At the DFT (PBEsol) level, a (100)-oriented slab of BaZrN₂ (barium zirconium nitride) (thickness ≈ 10 Å, Pb substituted for the outermost Ba) shows a VBM depth below vacuum of 4.03 eV. At the HSE06+D3 level, a nanosheet of PtSSe (C2/m, No. 12) (layer count 1) shows a VBM depth below vacuum of 6.41 eV. At the DFT (r2SCAN) level, the (100) surface of NaO2Cl (C2/c) (14.5 Å film) shows a VBM depth below vacuum of 5.49 eV. At the HSE06+D3 level, a nanosheet of HfP₂O₆F₂ (P3̄m1, No. 164) (3-layer) shows a VBM depth below vacuum of 9.23 eV. According to r2SCAN+rVV10, a nanosheet of WMo₂Se₃Te₃ (Cm, No. 8) (2-layer) (remark: doubtful) has a VBM depth below vacuum of 4.80 eV. According to DFT (r2SCAN), a (110)-oriented surface of Rb-Na-Bi compound RbNa₂Bi (Fm3̄m, No. 225) (t_film = 8.5 Å) has a VBM depth below vacuum of 3.15 eV. According to r2SCAN+rVV10, the (001) surface of TlHfSe2Cl (P21/m) (8.5 Å film) has a VBM depth below vacuum of 5.94 eV. According to DFT (PBEsol), a (100)-oriented surface of CsRb₂MgBr₅ (cesium rubidium magnesium bromide) (Immm, No. 71) (t_film = 10.5 Å) has a VBM depth below vacuum of 5.24 eV.